Computed values

[rev-vdW-DF2] the reaction SiH3N(CH3)2* → SiH2N(CH3)2* + H* on Co/Si-terminated CoSi(100) precovered with 1.9 (Cp) per nm², 1.56 nm² cell: transition-state Si–H bond length for the bond being broken = 2.17 Å, ν_imag of the transition state (magnitude, slab frozen) = 411 cm⁻¹, Bader charge on the adsorbate in the transition state (net) = -0.20 e, ZPE correction to Ea,fwd = -0.05 eV
[rev-vdW-DF2] SiHI₂* dissociation into SiI₂* and H* on Si-terminated Mo₃Si(110) with 14.8 preadsorbed N atoms per nm², 1.35 nm² cell (remark: the layer has a lower arrangement that the search missed; the surface itself rearranges; counts from the reactant's rearranged layer; the top may be too high, as its layer is in a higher form than the reactant's; may include a further rebuilding of the surface): transition-state Si–H bond length for the bond being broken = 1.91 Å, ν_imag of the transition state (magnitude, slab frozen) = 80 cm⁻¹, Bader charge on the adsorbate in the transition state (net) = -0.47 e, ZPE correction to Ea,fwd = -0.05 eV
[rev-vdW-DF2] SiH₃CH₃* dissociating into SiH₂CH₃* and H* on Ni/Si-terminated NiSi (111) precovered with 1.9 1-dimethylamino-2-propoxide per square nanometre, 1.54 nm² cell, dmap: 1-dimethylamino-2-propoxide (remark: the layer has a lower arrangement that the search missed; the saddle has no imaginary mode on a rigid slab; the barrier may be too low, as DFT didn't follow the whole path): transition-state Si–H bond length for the bond being broken = 1.87 Å, Bader charge on the adsorbate in the transition state (net) = -0.05 e, ZPE correction to Ea,fwd = -0.03 eV
[rev-vdW-DF2] the reaction SiH3CH3* → SiH2CH3* + H* on Si-terminated tetragonal WSi2(112) precovered with 4.8 CH3 per nm², 1.24 nm² cell (remark: the surface itself rearranges; the layer rearranges into a higher form than its reference, and a lower one may exist; the barrier may be too low, as DFT didn't follow the whole path; DFT didn't follow the whole path): transition-state Si–H bond length for the bond being broken = 2.02 Å, ν_imag of the transition state (magnitude, slab frozen) = 257 cm⁻¹, Bader charge on the adsorbate in the transition state (net) = -0.43 e, ZPE correction to Ea,fwd = -0.07 eV
[rev-vdW-DF2] the reaction SiH(CH3)3* → Si(CH3)3* + H* on Ru(0001) precovered with 3.1 Me-amd per nm², 1.59 nm² cell, Me-amd: N,N'-dimethylacetamidinate (remark: the barrier may be too high, as the path starts above the reactants' lowest state): transition-state Si–H bond length for the bond being broken = 1.69 Å, ν_imag of the transition state (magnitude, slab frozen) = 125 cm⁻¹, Bader charge on the adsorbate in the transition state (net) = -0.11 e, ZPE correction to Ea,fwd = 0.02 eV